Within r2SCAN+rVV10, a (10-2) slab of C4H4N4O2Zn (P2_1/c, No. 14) (top layer H, then O) is found to have a surface energy of 0.32 J/m2.

A (110) slab of Be1 Se2 Zn1 (Pmc2_1, No. 26) (top layer Be1 Se2 Zn1, then Be1 Se2 Zn1) was studied in DFT (r2SCAN), where its surface energy equals 0.40 J/m2.